formula; symmetry; case; functional; remark; result
strontium magnesium selenide Sr2MgSe3; Immm, orthorhombic; -; HSE06; -; calculated band gap 3.02 eV
zinc scandium aluminum oxide Zn2Sc3AlO8; R-3m, rhombohedral; -; r2SCAN; -; "ρ 4.403 g/cm³; mean nearest-neighbour (NN) spacing 1.987 Å; lattice parameter along the a axis 6.121 Å; c-axis lattice parameter 14.66 Å; avg. NN distance at the Sc site (6 neighbors) 2.098 Å"
tungsten rhenium oxide W3ReO12; I4mm, tetragonal; -; EV93; -; near-Fermi-level density of states (DOS, window half-width ≈ 0.4 eV) 0.161 states/eV per atom
silver gold indium antimonide AgAu2InSb2; P-4m2, tetragonal; -; TM; -; E_form 0.00 eV/atom
Pt-Ni compound Pt7Ni4; P-1, triclinic; under biaxial strain of +1% in the (010) plane; r2SCAN; -; "near-Fermi-level density of states (DOS, window half-width ≈ 0.4 eV) 1.032 states/eV per atom; near-EF spin polarization -48.31 %; max. atomic spin moment ms 0.999 Bohr magnetons"
Sr-Au-Ag compound Sr2Au3Ag4; Fmmm, orthorhombic; -1.5% strain applied along the [001] axis; HSE06; -; "near-Fermi-level density of states (DOS, window half-width ≈ 0.2 eV) 0.298 states/eV per atom; strain energy 1.050 meV/atom; σ_uniaxial (tensile > 0) -1.172 GPa"
ordered Si0.5Sn0.5; P3m1, trigonal; -; evGW@r2SCAN; -; calculated minimum direct band gap 1.035 eV
strontium cadmium copper oxide SrCdCu4O6; Pmm2, orthorhombic; -; rMS-RPBEl; -; near-Fermi-level density of states (DOS, window half-width ≈ 0.4 eV) 0.293 states/eV per atom
Nb-Co compound NbCo8; I4/mmm, tetragonal; -; r2SCAN; -; "near-Fermi-level density of states (DOS, window half-width ≈ 0.2 eV) 0.931 states/eV per atom; near-EF spin polarization -62.89 %; max. atomic spin moment ms 1.748 Bohr magnetons"
Cu2AuSn; P4/mmm; -; WC; -; calculated band gap 0.00 eV
Zr2NbB4; Immm; -; LDA; doubtful: it includes the strain energy of another functional's geometry; E_form -0.86 eV/atom
HfTaNbN3; P3m1; -; PET-OMat-S (machine-learned potential); -; "G_VRH 83.36 GPa; Young's modulus (Voigt–Reuss–Hill average) 228.1 GPa; C11 404.4 GPa; C12 200.3 GPa; C13 267.2 GPa; C33 324.7 GPa"
calcium tin fluoride CaSnF6; Fm-3m, cubic; -; LDA; doubtful: it includes the strain energy of another functional's geometry; E_form -3.25 eV/atom
ordered Cu3VS2Te0.5Se1.5; Cm, monoclinic; under biaxial strain of +0.5% in the (001) plane; r2SCAN; -; calculated band gap 0.92 eV
Hf3TiSe8; R-3m; at 3 GPa; rev-vdW-DF2; -; volume 22.9 A^3/atom
Sc-Mn-Ga compound ScMn2Ga4; I4/mmm, tetragonal; -; HSE06; -; magnetization M 1.02 Bohr magnetons per atom
Mg4Sb2N; I4/mmm; -; PBEsol; -; "C33 122.5 GPa; C44 6.92 GPa; ν_VRH 0.368; polycrystalline longitudinal sound velocity 4.585 km/s; shear sound speed (polycrystalline) 2.092 km/s; Debye temperature ΘD from the average sound velocity 262.3 K"
indium gallium scandium nitride In4GaScN6; P3, trigonal; cell parameters taken from In4GaAlN6; PBEsol; -; hole effective mass (harmonic mean over directions) 0.440 m_e
Sm2Ni2In; Cmmm; -; PBEsol; -; E_form -0.36 eV/atom
ordered Na0.25Li0.75O; P1, triclinic; atomic ordering with P1 symmetry; TASK; -; me* 1.24 m_e
barium strontium indium oxide Ba2SrInO; P4/mmm, tetragonal; -; PBEsol; -; E_form -1.30 eV/atom
In2STe2; Imm2, orthorhombic; -; TPSS; -; E_form -0.35 eV/atom
ordered FeTe0.5Se0.5S; Pm, monoclinic; 4 GPa; r2SCAN; -; "lattice parameter along the a axis 4.769 Å; lattice constant b 3.531 Å; c-axis lattice parameter 5.683 Å; ρ 6.656 g/cm³; mean nearest-neighbour (NN) spacing 2.292 Å; shortest Se nearest-neighbour distance 2.323 Å"
VMnFeAl; F-43m; -; PBEsol; -; E_form -0.37 eV/atom